{"compound": "InGaZnO4 (amorphous)", "system": "Zn atom (bonded to 4 O; 3.33 Å from the defect) at an O vacancy holding one H (charge -1; as H on metal; the missing O was bonded to 1 Ga and 2 Zn; nearest metals Ga at 1.7 Å, Zn at 1.9 Å, Zn at 2.1 Å, Ga at 3.2 Å and Ga at 3.6 Å)", "method": "LAK on r²SCAN geometries", "remark": "such values missed their lab check; a learned potential made the glass; it may ionize in a larger cell; metals trap two of the electrons, and in HSE06 such forms are almost never as stable as charge +1", "⁶⁷Zn quadrupole coupling C_Q (eQV_zz/h) [MHz]": 31.7}